DFT results

Q: What does r²SCAN-D4//ωB97X-D3(BJ) give for the gas-phase dissociative electron attachment e⁻ + Ni(EtCp)H → NiH⁻ + EtCp (remark: not checked against measurements; a ground state's spin is unsure)?
A: The thermochemical threshold at 0 K is 2.43 eV.

Task: estimate the ωB97M-V//ωB97X-D3(BJ) result for the gas-phase dissociative ionization e⁻ + BF(NH2)2 → B(NH2)2⁺ + F + 2 e⁻ (remark: not checked against measurements).
Answer: thermochemical threshold at 0 K 12.92 eV

Q: What does r²SCAN-D4//ωB97X-D3(BJ) give for the inelastic electron–CF<sub>2</sub>ClCF<sub>2</sub>Cl collision yielding the cation CF<sub>2</sub>Cl⁺ and the anion CF<sub>2</sub>Cl⁻ in the gas phase (parent molecule: 1,2-dichlorotetrafluoroethane) (remark: not checked against measurements)?
A: The thermochemical threshold at 0 K is 10.09 eV.

Q: What does PBE0-D3(BJ)//ωB97X-D3(BJ) give for NCO⁻ formation from gaseous WCl<sub>5</sub>(NCO) by electron-induced ion-pair dissociation, leaving WCl<sub>5</sub>⁺ (remark: not checked against measurements)?
A: The thermochemical threshold at 0 K is 7.84 eV.

Q: What does ωB97M-V//ωB97X-D3(BJ) give for the gas-phase dissociative electron attachment e⁻ + TiF4(PMe3) → TiF3(PMe3)⁻ + F (remark: not checked against measurements)?
A: The thermochemical threshold at 0 K is 4.92 eV.

Task: estimate the r²SCAN-D4//ωB97X-D3(BJ) result for SH⁻ formation from gaseous Bi(SH)<sub>3</sub> by electron-induced ion-pair dissociation, leaving Bi(SH)<sub>2</sub>⁺ (remark: not checked against measurements).
Answer: thermochemical threshold at 0 K 7.34 eV

Task: estimate the ωB97M-V//ωB97X-D3(BJ) result for the gas-phase ion-pair formation e⁻ + W(C2H4)(CO)4 → W(CO)4⁻ + C2H4⁺ + e⁻ (remark: not checked against measurements).
Answer: thermochemical threshold at 0 K 10.15 eV

Q: What does ωB97M-V//ωB97X-D3(BJ) give for the gas-phase dissociative electron attachment e⁻ + BH2(OiPr) → BH2 + OiPr⁻ (remark: not checked against measurements)?
A: The thermochemical threshold at 0 K is 4.37 eV.